According to r2SCAN, trigonal ordered Ba₀.₅Ca₀.₅AuGe [P3̄m1] (treated as non-magnetic) has a density of 8.19 g/cm³, a cohesive energy of 3.85 eV/atom and a states at Fermi level of 0.399 per eV per atom.
According to r2SCAN, ScTiFeSi2 [C2/m] has a largest atomic moment of 1.34 μB, a magnetisation of 0.00 T, a size of the spin polarisation at Fermi level of 0.0 % and a lead of parallel spins over the best other order of -37 meV per magnetic atom.
According to r2SCAN+rVV10, monoclinic Ag₃BiI₆ [C2/m] has a volume of 33.8 Å³ per atom.
At the r2SCAN level, B2 HfRu shows a shear modulus of 109 GPa and a Young's modulus of 278 GPa.
At the r2SCAN level, monoclinic ordered Cs₀.₇₅K₁.₂₅O [Cm] (treated as non-magnetic) shows a formation energy of -1.13 eV per atom.
According to r2SCAN, rhombohedral MgBe₄SiP₂ [R3̄m] has a density of 2.30 g/cm³, an energy above competing phases of 105 meV/atom and a cohesive energy of 3.80 eV/atom.
According to r2SCAN+U+rVV10, Mn2FeCl6 [P42/mnm] has a largest altermagnetic splitting of 0.64 eV, a mean altermagnetic splitting of 0.109 eV and a lead of the best altermagnetic order over the best other of 10.8 meV per magnetic atom.
According to r2SCAN, orthorhombic Ba₂WO₅ [Pnma] has a magnetic moment of 0.00 μB per atom.